Relaxed structures from a DFT study of a Ge vacancy near the interface of Al2O3 on Ge(001)

They can include metastable forms and reference structures, such as a clean host or a free molecule. Learned potentials proposed many of the starting structures, and made any amorphous part.

A periodic cell (Al52Ge95H4O90, charge -3, net moment 1 μB), relaxed in HSE06:
241
Lattice="11.3521 0 0 0 11.3521 0 0.9681 0.4424 29.8057" pbc="T T T"
O 8.531 8.771 0.074
Ge 2.063 1.973 0.537
Ge 4.391 4.248 0.492
Ge 5.018 10.577 0.476
Ge 7.483 1.432 0.707
Ge 10.602 4.894 0.769
Ge 1.079 6.563 0.821
Ge 7.471 7.478 0.827
Ge 9.883 9.73 0.871
Ge 3.347 0.336 1.919
Ge 0.311 3.048 1.948
Ge 5.978 2.954 1.929
Ge 3.079 5.757 1.974
Ge 5.849 8.813 2.016
Ge 8.845 5.88 2.114
Ge 0.243 8.496 2.083
Ge 8.786 0.081 2.21
Ge 1.756 10.142 3.247
Ge 10.296 1.568 3.416
Ge 7.339 4.429 3.388
Ge 4.474 7.269 3.36
Ge 4.641 1.615 3.522
Ge 1.768 4.324 3.49
Ge 10.192 7.251 3.638
Ge 7.351 10.02 3.574
Ge 0.368 0.149 4.814
Ge 8.806 2.991 4.803
Ge 5.936 5.868 4.811
Ge 3.089 8.701 4.789
Ge 5.986 0.148 4.938
Ge 3.169 2.965 4.938
Ge 0.32 5.765 4.893
Ge 8.78 8.662 5.007
Ge 1.744 1.532 6.324
Ge 7.421 1.585 6.301
Ge 4.561 4.449 6.294
Ge 10.224 4.371 6.282
Ge 7.347 7.213 6.339
Ge 1.701 7.262 6.264
Ge 4.525 10.067 6.279
Ge 10.255 10.124 6.292
Ge 8.83 0.168 7.731
Ge 0.287 2.966 7.713
Ge 5.977 3.005 7.7
Ge 8.809 5.787 7.708
Ge 3.129 5.859 7.707
Ge 0.284 8.663 7.702
Ge 5.941 8.664 7.727
Ge 3.148 11.465 7.74
Ge 4.582 1.56 9.139
Ge 1.72 4.4 9.131
Ge 7.402 4.39 9.137
Ge 10.212 7.226 9.133
Ge 1.706 10.053 9.127
Ge 7.375 10.09 9.149
Ge 10.241 1.565 9.159
Ge 4.523 7.27 9.155
Ge 0.37 0.186 10.539
Ge 5.973 5.835 10.509
Ge 3.081 2.901 10.559
Ge 8.788 2.955 10.566
Ge 11.658 5.826 10.573
Ge 8.793 8.646 10.563
Ge 3.158 8.73 10.587
Ge 5.94 11.472 10.621
Ge 4.591 4.347 11.86
Ge 10.299 10.079 11.884
Ge 7.403 1.556 12.042
Ge 10.232 4.353 11.955
Ge 1.711 7.304 11.985
Ge 7.303 7.266 11.994
Ge 1.918 1.309 12.121
Ge 4.237 10.38 12.117
Ge 3.178 5.767 13.237
Ge 5.77 8.794 13.316
Ge 11.631 2.811 13.371
Ge 5.874 2.95 13.429
Ge 8.774 5.764 13.371
Ge 11.722 8.825 13.437
Ge 8.931 11.437 13.362
Ge 4.462 1.164 14.523
Ge 1.786 4.292 14.611
Ge 10.197 7.321 14.64
Ge 4.476 7.209 14.736
Ge 7.316 10.134 14.664
Ge 2.077 10.312 14.678
Ge 7.464 4.238 14.842
Ge 10.33 1.402 15.002
Ge 11.741 5.867 15.811
Ge 6.457 0.693 15.929
Ge 3.087 2.677 16.006
Ge 6.273 6.042 15.956
Ge 8.551 8.556 16.017
Ge 2.734 8.38 16.118
Ge 8.364 2.317 16.168
Ge 0.767 0.248 16.514
O 7.463 7.212 16.687
O 1.445 7.032 16.832
H 11.013 5.15 16.97
O 1.749 1.849 17.067
H 6.165 0.258 17.36
O 9.101 9.433 17.398
O 6.197 3.295 17.533
O 3.399 3.612 17.541
O 3.543 9.053 17.494
O 5.644 5.924 17.664
O 8.736 2.442 17.939
O 11.721 10.93 18.07
Al 4.964 4.297 18.167
O 6.457 9.138 18.182
Al 1.82 3.119 18.511
Al 6.58 7.339 18.499
Al 0.971 6.731 18.572
Al 4.766 9.156 18.67
O 1.695 5.09 18.832
Al 7.003 2.476 18.882
O 11.424 3.043 18.96
Al 8.327 9.328 18.979
O 1.25 8.267 19.25
O 5.765 1.322 19.286
O 10.736 6.174 19.332
O 8.108 7.539 19.392
Al 11.688 9.733 19.37
Al 9.866 2.212 19.475
O 5.06 7.674 19.587
O 4.451 4.688 19.788
O 10.05 9.123 19.845
O 4.453 10.384 19.906
Al 11.193 4.544 20.022
O 8.199 1.758 20.126
O 6.931 3.818 20.105
O 7.681 10.591 20.056
O 2.511 2.984 20.184
Al 6.023 11.291 20.192
Al 2.745 4.873 20.306
Al 9.764 7.396 20.316
O 10.311 0.67 20.553
O 9.746 3.71 20.62
O 1.374 10.657 20.694
Al 5.651 4.409 21.145
O 2.985 6.505 21.094
Al 3.109 10.456 21.068
Al 8.583 0.329 21.252
Al 8.181 3.203 21.328
O 1.07 4.905 21.277
Al 4.533 7.48 21.261
Al 11.652 0.412 21.632
O 5.633 6.104 21.7
O 11.163 7.318 21.725
Al 2.723 2.386 21.849
O 8.761 6.974 21.832
Al 1.397 6.549 21.903
O 3.433 0.64 22.01
O 3.518 8.972 22.002
O 6.203 11.454 21.985
O 4.541 3.324 22.058
O 6.233 8.466 22.149
O 0.98 1.872 22.311
Al 7.063 6.921 22.305
O 8.61 1.746 22.427
O 7.305 4.29 22.45
O 8.499 10.365 22.642
Al 4.88 0.576 23.057
Al 10.03 7.093 23.052
Al 6.753 9.88 23.058
O 11.276 10.884 23.149
O 2.567 3.234 23.493
O 1.707 6.653 23.571
Al 4.288 3.464 23.801
Al 3.855 9.056 23.756
Al 9.74 10.262 23.931
O 5.096 10.367 23.889
Al 0.883 2.676 24.017
O 7.364 6.455 24.001
Al 8.81 1.861 24.122
Al 7.112 4.587 24.153
O 10.362 5.789 24.25
O 10.001 8.465 24.163
O 4.818 1.827 24.291
O 10.271 2.872 24.362
O 4.405 7.596 24.423
O 7.355 2.74 24.615
O 5.284 4.766 24.555
O 2.579 10.013 24.635
Al 1.039 10.908 24.553
Al 12.107 5.914 24.72
O 7.14 9.147 24.826
O 9.024 11.62 24.927
O 1.304 1.23 25.046
O 0.836 4.221 25.167
Al 9.929 4.357 25.361
Al 7.624 7.504 25.379
Al 4.9 6.338 25.453
O 11.218 10.063 25.581
O 8.16 4.686 25.7
Al 10.706 8.263 25.924
Al 5.172 1.48 26.031
O 12.018 6.99 26.127
O 6.575 0.393 26.15
Al 6.411 9.998 26.249
O 3.715 0.591 26.44
Al 7.305 3.211 26.35
O 9.033 7.661 26.406
Al 3.247 10.151 26.354
O 6.333 6.902 26.485
Al 2.113 1.442 26.741
O 2.746 3.102 26.659
O 3.768 5.88 26.739
Al 8.403 11.7 26.672
O 5.647 2.972 26.824
Al 0.897 3.825 26.944
O 8.473 2.134 27.009
O 10.437 4.016 27.025
O 2.758 8.512 26.963
O 4.877 9.62 26.951
O 1.697 10.976 27.22
Al 2.138 6.84 27.266
O 7.917 9.99 27.296
Al 11.269 10.568 27.421
O 11.938 2.16 27.495
O 9.995 11.74 27.521
Al 3.436 4.353 27.621
O 10.704 8.908 27.646
Al 10.133 2.258 27.775
O 1.75 5.093 27.842
Al 8.971 8.694 27.934
Al 6.388 6.844 28.289
Al 3.867 8.623 28.431
O 6.25 5.217 28.904
O 7.989 7.499 28.901
H 5.551 10.519 28.929
O 2.602 1.37 29.012
O 2.532 7.328 28.972
Al 2.127 11.055 28.99
O 5.231 7.802 29.066
H 11.004 5.054 29.195
O 11.763 10.797 29.289
O 3.946 3.79 29.368
O 3.282 9.929 29.441
O 9.641 2.56 29.455
O 7.308 0.753 29.729

A periodic cell (Al52Ge95H4O90, charge -4), relaxed in HSE06:
241
Lattice="11.3521 0 0 0 11.3521 0 0.9681 0.4424 29.8057" pbc="T T T"
O 8.532 8.768 0.069
Ge 2.066 1.972 0.54
Ge 4.394 4.247 0.494
Ge 5.028 10.572 0.484
Ge 7.487 1.43 0.712
Ge 10.609 4.89 0.779
Ge 1.084 6.561 0.826
Ge 7.474 7.475 0.832
Ge 9.884 9.727 0.874
Ge 3.352 0.331 1.919
Ge 5.981 2.951 1.933
Ge 0.316 3.044 1.958
Ge 3.084 5.753 1.981
Ge 5.857 8.81 2.028
Ge 8.848 5.876 2.121
Ge 0.246 8.493 2.088
Ge 8.791 0.078 2.216
Ge 1.763 10.137 3.252
Ge 10.301 1.563 3.428
Ge 7.343 4.422 3.396
Ge 4.481 7.262 3.371
Ge 4.646 1.607 3.526
Ge 1.774 4.319 3.5
Ge 10.198 7.247 3.647
Ge 7.361 10.014 3.586
Ge 0.378 0.144 4.822
Ge 8.807 2.984 4.817
Ge 5.941 5.857 4.824
Ge 3.095 8.695 4.799
Ge 5.991 0.141 4.947
Ge 3.174 2.953 4.944
Ge 0.326 5.763 4.906
Ge 8.792 8.658 5.021
Ge 1.75 1.525 6.339
Ge 7.423 1.577 6.319
Ge 4.563 4.433 6.304
Ge 10.23 4.364 6.293
Ge 7.353 7.207 6.347
Ge 1.709 7.26 6.282
Ge 4.53 10.06 6.292
Ge 10.271 10.122 6.303
Ge 8.848 0.165 7.741
Ge 0.292 2.959 7.727
Ge 5.965 2.984 7.722
Ge 3.131 5.839 7.715
Ge 8.814 5.78 7.718
Ge 0.303 8.672 7.724
Ge 5.949 8.654 7.738
Ge 3.154 11.457 7.756
Ge 7.404 4.372 9.139
Ge 10.229 7.221 9.136
Ge 4.577 1.536 9.182
Ge 10.262 1.55 9.183
Ge 1.735 4.377 9.154
Ge 4.526 7.25 9.154
Ge 1.727 10.056 9.17
Ge 7.391 10.087 9.151
Ge 5.981 5.821 10.507
Ge 0.411 0.213 10.59
Ge 3.051 2.858 10.609
Ge 8.791 2.949 10.569
Ge 11.662 5.819 10.575
Ge 8.806 8.636 10.561
Ge 3.204 8.721 10.602
Ge 5.941 11.422 10.64
Ge 4.584 4.338 11.853
Ge 10.308 10.081 11.877
Ge 7.403 1.539 12.037
Ge 10.196 4.386 11.959
Ge 1.725 7.301 11.977
Ge 7.312 7.255 11.992
Ge 4.24 10.363 12.176
Ge 1.898 1.321 12.283
Ge 3.179 5.76 13.24
Ge 11.57 2.858 13.328
Ge 5.798 8.768 13.256
Ge 5.872 2.942 13.418
Ge 8.757 5.778 13.359
Ge 11.733 8.826 13.427
Ge 8.939 11.432 13.365
Ge 4.437 1.164 14.508
Ge 1.766 4.285 14.595
Ge 10.202 7.321 14.634
Ge 7.316 10.114 14.643
Ge 2.094 10.349 14.642
Ge 4.497 7.212 14.715
Ge 7.463 4.228 14.839
Ge 10.334 1.418 14.992
Ge 11.755 5.877 15.799
Ge 6.442 0.671 15.901
Ge 6.275 6.038 15.943
Ge 3.081 2.689 15.993
Ge 8.558 8.557 16.005
Ge 8.358 2.293 16.15
Ge 2.754 8.401 16.086
Ge 0.774 0.256 16.5
O 7.461 7.214 16.689
O 1.453 7.048 16.824
H 11.03 5.172 16.971
O 1.748 1.86 17.073
H 6.158 11.587 17.334
O 9.103 9.427 17.397
O 6.174 3.303 17.54
O 3.376 3.644 17.531
O 3.547 9.06 17.485
O 5.637 5.933 17.657
O 8.719 2.441 17.933
O 11.714 10.94 18.063
Al 4.943 4.314 18.152
O 6.46 9.146 18.186
Al 1.811 3.124 18.494
Al 6.584 7.342 18.478
Al 0.961 6.746 18.551
Al 4.766 9.159 18.66
O 1.671 5.101 18.838
Al 6.991 2.485 18.874
O 11.415 3.05 18.952
Al 8.318 9.333 18.969
O 5.755 1.335 19.3
O 10.727 6.188 19.329
O 1.241 8.273 19.253
O 8.102 7.544 19.394
Al 11.68 9.741 19.354
Al 9.854 2.224 19.457
O 5.059 7.679 19.581
O 4.438 4.698 19.782
O 10.044 9.134 19.846
O 4.451 10.385 19.902
Al 11.192 4.557 20.007
O 8.193 1.768 20.125
O 6.927 3.827 20.106
O 7.679 10.599 20.053
O 2.501 2.992 20.179
Al 6.02 11.294 20.185
Al 2.73 4.881 20.298
Al 9.757 7.407 20.309
O 10.307 0.679 20.549
O 9.742 3.721 20.609
O 1.371 10.664 20.689
Al 5.638 4.415 21.128
O 2.98 6.509 21.092
Al 3.104 10.459 21.059
Al 8.582 0.339 21.242
Al 4.529 7.482 21.25
Al 8.181 3.214 21.321
O 1.06 4.911 21.279
Al 11.648 0.417 21.624
O 5.625 6.105 21.699
O 11.16 7.329 21.726
Al 2.72 2.391 21.839
O 8.758 6.981 21.832
Al 1.39 6.556 21.896
O 3.429 0.644 22.005
O 3.515 8.976 21.999
O 6.199 11.451 21.983
O 4.543 3.326 22.053
O 6.23 8.465 22.15
O 0.979 1.875 22.31
Al 7.059 6.917 22.301
O 8.607 1.752 22.424
O 7.322 4.306 22.451
O 8.496 10.37 22.638
Al 10.026 7.099 23.048
Al 4.876 0.576 23.051
Al 6.75 9.883 23.05
O 11.273 10.89 23.146
O 2.567 3.238 23.487
O 1.704 6.659 23.567
Al 4.289 3.467 23.794
Al 3.853 9.058 23.752
Al 9.737 10.268 23.924
O 5.093 10.37 23.887
Al 0.884 2.679 24.012
O 7.359 6.461 24.001
Al 8.808 1.865 24.117
Al 7.112 4.593 24.151
O 10.359 5.794 24.248
O 9.997 8.471 24.162
O 4.817 1.828 24.285
O 10.27 2.875 24.359
O 4.399 7.599 24.426
Al 1.037 10.913 24.55
O 7.353 2.743 24.612
O 5.282 4.769 24.553
O 2.577 10.017 24.632
Al 12.105 5.92 24.715
O 7.138 9.152 24.824
O 9.024 11.624 24.923
O 1.304 1.235 25.045
O 0.836 4.225 25.162
Al 9.928 4.361 25.357
Al 7.621 7.51 25.378
Al 4.898 6.34 25.452
O 11.22 10.067 25.58
O 8.159 4.689 25.698
Al 10.703 8.268 25.922
Al 5.172 1.481 26.025
O 6.575 0.395 26.147
O 12.015 6.994 26.123
Al 6.41 10.001 26.247
Al 7.304 3.213 26.347
O 3.714 0.595 26.436
O 9.031 7.665 26.405
Al 3.245 10.154 26.352
O 6.332 6.903 26.483
Al 2.113 1.445 26.743
O 2.744 3.107 26.659
O 3.765 5.881 26.737
Al 8.403 11.702 26.669
O 5.648 2.971 26.819
Al 0.894 3.828 26.94
O 4.874 9.623 26.944
O 8.473 2.136 27.005
O 10.436 4.019 27.02
O 2.754 8.515 26.96
O 1.696 10.981 27.218
Al 2.134 6.844 27.265
O 7.917 9.992 27.293
Al 11.27 10.57 27.422
O 11.935 2.163 27.491
O 9.995 11.743 27.517
Al 3.431 4.358 27.625
O 10.704 8.911 27.642
Al 10.131 2.26 27.774
O 1.744 5.097 27.837
Al 8.971 8.697 27.94
Al 6.389 6.843 28.289
Al 3.863 8.622 28.43
O 6.25 5.217 28.901
O 7.988 7.499 28.9
H 5.564 10.507 28.939
O 2.599 1.375 29.008
O 2.53 7.329 28.971
Al 2.126 11.06 28.991
O 5.229 7.803 29.056
H 11.016 5.054 29.203
O 11.762 10.796 29.287
O 3.944 3.794 29.363
O 3.282 9.933 29.432
O 9.639 2.558 29.452
O 7.317 0.747 29.728

A periodic cell (Al52Ge95H4O90, charge +1, net moment 1 μB), relaxed in HSE06:
241
Lattice="11.3521 0 0 0 11.3521 0 0.9681 0.4424 29.8057" pbc="T T T"
O 8.546 8.719 0.098
Ge 2.072 1.953 0.533
Ge 4.392 4.215 0.493
Ge 5.024 10.545 0.474
Ge 7.477 1.41 0.693
Ge 10.619 4.862 0.766
Ge 1.091 6.537 0.822
Ge 7.478 7.433 0.84
Ge 9.893 9.695 0.87
Ge 3.361 0.31 1.92
Ge 5.984 2.922 1.938
Ge 0.335 3.026 1.952
Ge 3.097 5.735 1.97
Ge 5.865 8.785 2.018
Ge 8.867 5.843 2.121
Ge 0.263 8.47 2.084
Ge 8.801 0.06 2.192
Ge 1.784 10.105 3.247
Ge 10.325 1.534 3.402
Ge 7.369 4.389 3.39
Ge 4.5 7.236 3.357
Ge 4.659 1.578 3.529
Ge 1.797 4.296 3.488
Ge 10.218 7.221 3.638
Ge 7.375 9.995 3.56
Ge 0.394 0.116 4.808
Ge 8.848 2.955 4.797
Ge 5.972 5.839 4.806
Ge 3.121 8.664 4.791
Ge 6.023 0.115 4.938
Ge 3.199 2.941 4.941
Ge 0.351 5.73 4.888
Ge 8.804 8.635 4.996
Ge 1.779 1.496 6.317
Ge 7.473 1.55 6.291
Ge 10.266 4.336 6.281
Ge 4.609 4.419 6.289
Ge 1.741 7.213 6.258
Ge 7.388 7.18 6.334
Ge 4.568 10.024 6.274
Ge 10.281 10.086 6.282
Ge 8.871 0.134 7.739
Ge 0.338 2.933 7.718
Ge 6.048 2.986 7.681
Ge 3.185 5.825 7.714
Ge 8.852 5.752 7.707
Ge 0.306 8.607 7.671
Ge 5.983 8.625 7.734
Ge 3.203 11.435 7.725
Ge 4.661 1.537 9.101
Ge 1.784 4.362 9.13
Ge 7.457 4.356 9.146
Ge 10.258 7.181 9.128
Ge 1.75 9.991 9.059
Ge 10.278 1.55 9.164
Ge 4.598 7.212 9.175
Ge 7.415 10.052 9.153
Ge 3.159 8.666 10.549
Ge 0.423 11.455 10.474
Ge 3.225 2.893 10.553
Ge 8.828 2.922 10.603
Ge 0.371 5.78 10.56
Ge 6.039 5.771 10.56
Ge 8.829 8.606 10.556
Ge 6.001 11.485 10.627
Ge 10.351 10.046 11.837
Ge 10.337 4.294 11.944
Ge 1.989 1.274 11.956
Ge 4.684 4.293 11.974
Ge 1.781 7.229 11.986
Ge 7.359 7.238 12.007
Ge 4.277 10.312 11.995
Ge 7.454 1.529 12.114
Ge 0.445 2.734 13.35
Ge 3.267 5.75 13.291
Ge 5.736 8.769 13.345
Ge 9.032 11.404 13.34
Ge 8.955 5.81 13.369
Ge 11.752 8.765 13.355
Ge 6.086 3.012 13.583
Ge 1.851 4.266 14.617
Ge 7.429 10.032 14.553
Ge 10.311 7.332 14.712
Ge 4.55 7.156 14.824
Ge 1.892 10.117 14.829
Ge 10.473 1.372 14.947
Ge 7.713 4.323 14.869
Ge 5.34 2.112 15.846
Ge 11.797 5.816 15.858
Ge 6.385 6.009 16.042
Ge 8.609 8.533 16.049
Ge 6.981 0.423 16.132
Ge 8.606 2.348 16.167
Ge 3.03 2.775 16.192
Ge 2.773 8.264 16.198
Ge 0.76 0.308 16.572
O 7.538 7.221 16.719
O 1.502 6.964 16.888
H 11.028 5.097 16.983
O 1.746 1.841 17.149
O 5.95 3.259 17.145
O 9.085 9.5 17.387
O 3.484 9.109 17.513
H 7.144 11.334 17.56
O 3.344 3.674 17.703
O 5.739 5.908 17.728
O 8.703 2.488 17.985
O 6.387 9.153 18.136
O 11.707 10.923 18.059
Al 5.035 4.327 18.38
Al 1.757 3.178 18.64
Al 0.921 6.764 18.637
Al 6.546 7.397 18.572
Al 4.718 9.193 18.69
Al 7.013 2.475 18.819
O 5.803 1.26 18.89
O 1.551 5.098 18.927
O 11.345 3.073 18.991
Al 8.35 9.389 19
O 1.227 8.315 19.235
O 10.668 6.233 19.347
O 8.078 7.626 19.426
Al 11.671 9.769 19.415
Al 9.816 2.255 19.568
O 6.439 3.952 19.571
O 5.013 7.718 19.605
O 4.246 4.832 19.854
O 10.027 9.178 19.852
O 4.406 10.47 19.877
O 7.641 10.686 19.982
Al 11.161 4.617 20.054
Al 5.968 11.39 20.054
O 8.038 1.977 20.251
O 2.416 3.03 20.276
Al 2.61 4.938 20.427
Al 9.735 7.454 20.355
O 10.176 0.732 20.55
O 9.725 3.77 20.694
O 1.312 10.72 20.698
Al 5.554 4.419 21.089
O 2.893 6.59 21.143
Al 3.065 10.508 21.074
Al 4.475 7.494 21.28
Al 8.308 0.359 21.365
O 0.974 4.995 21.361
Al 11.532 0.453 21.642
Al 8.354 3.14 21.583
O 5.605 6.11 21.665
O 11.11 7.42 21.741
O 6.273 0.468 21.762
O 8.74 6.944 21.823
Al 2.669 2.368 21.896
O 3.437 0.671 21.989
O 4.526 3.295 22.042
Al 1.331 6.655 21.969
O 3.498 9.019 21.976
O 6.229 8.46 22.139
O 0.92 1.879 22.335
O 7.19 4.227 22.28
Al 7.036 6.916 22.268
O 8.73 1.696 22.541
O 8.376 10.358 22.701
Al 4.975 0.678 22.937
Al 9.989 7.104 23.074
O 11.22 10.882 23.143
Al 6.766 9.705 23.23
O 2.544 3.24 23.499
O 1.652 6.753 23.626
Al 3.864 9.119 23.726
O 5.168 10.426 23.709
Al 4.268 3.454 23.797
O 7.359 6.417 23.949
Al 9.713 10.256 23.948
Al 0.857 2.69 24.051
Al 7.062 4.573 24.077
O 10.342 5.795 24.247
O 9.923 8.467 24.183
O 4.832 1.825 24.269
Al 8.834 1.839 24.261
O 10.26 2.895 24.4
O 4.428 7.648 24.384
O 7.348 2.774 24.54
O 5.259 4.783 24.501
Al 1.025 10.908 24.539
O 2.6 10.047 24.618
Al 12.085 5.929 24.745
O 7.089 9.053 24.91
O 1.28 1.228 25.044
O 9.008 11.572 24.971
O 0.833 4.237 25.177
Al 9.904 4.389 25.386
Al 4.858 6.358 25.427
Al 7.625 7.391 25.41
O 11.217 10.049 25.572
O 8.123 4.711 25.657
Al 10.686 8.259 25.943
Al 5.163 1.45 26.014
O 11.978 6.979 26.162
O 6.565 11.702 26.163
Al 7.283 3.233 26.307
Al 6.411 9.954 26.339
O 3.7 0.584 26.433
O 9.024 7.615 26.432
Al 3.216 10.148 26.363
O 6.304 6.844 26.486
Al 2.099 1.441 26.736
O 2.731 3.101 26.662
O 3.725 5.878 26.702
Al 8.384 11.671 26.71
O 5.645 2.952 26.785
O 8.495 2.137 26.876
Al 0.882 3.834 26.956
O 10.42 4.04 27.039
O 2.727 8.511 26.968
O 4.846 9.606 26.963
O 1.679 10.978 27.221
Al 2.112 6.839 27.274
O 7.91 9.962 27.348
Al 11.251 10.571 27.424
O 11.915 2.162 27.481
Al 3.417 4.357 27.616
O 10.682 8.915 27.647
O 9.97 11.74 27.552
Al 10.117 2.265 27.751
O 1.74 5.089 27.868
Al 8.967 8.654 27.96
Al 6.373 6.81 28.296
Al 3.853 8.614 28.435
O 6.242 5.182 28.906
O 7.98 7.46 28.923
H 5.543 10.475 28.939
O 2.583 1.361 29.019
O 2.531 7.318 28.979
Al 2.118 11.043 28.989
O 5.222 7.786 29.059
H 10.996 5.005 29.207
O 11.756 10.778 29.294
O 9.574 2.576 29.413
O 3.946 3.77 29.374
O 3.273 9.921 29.454
O 7.306 0.724 29.723
